Simulation summary

1. BaScSiF in P4/nmm, #129, under biaxial strain of -0.75% in the (100) plane: GW (G₀W₀@r²SCAN) calculated energy band gap 1.70 eV
2. V2O in P-3m1, #164, at the lattice parameters of Ti2O: r²SCAN (remark: without LO-TO splitting) highest-frequency Γ mode without LO–TO splitting 384 cm^-1
3. Cu2SiSTeSe in P21, #4: AM05 (remark: doubtful: it includes the strain energy of another functional's geometry) formation energy per atom -0.21 eV per atom
4. TaZnGaGe in I-4m2: HSE ΘD (elastic) 372.0 K